Computed values

TaMo (P4mm), (110)-oriented surface, 6.8 Å thick; PBEsol; surface energy γ 3.09 J/m^2
Sr3SiO (Imma), Ge substituting for Si, 1 in 8; r2SCAN; length of lattice vector a 7.109 Å; lattice parameter b 10.08 Å; unit-cell parameter c 7.150 Å; average distance from the dopant site to its 12 nearest neighbors 3.577 Å; change in average atomic volume 0.075 %
Li<sub>3</sub>CuAgO<sub>4</sub> (Cm); MACE-MPA-0 (machine-learned potential); Debye temperature Θ<sub>D</sub> from the average sound velocity 424.4 K
La<sub>5</sub>RuSe<sub>4</sub> (I4/m); vdW-DF-cx; density of states within about 0.2 eV of the Fermi energy 0.882 states/eV per atom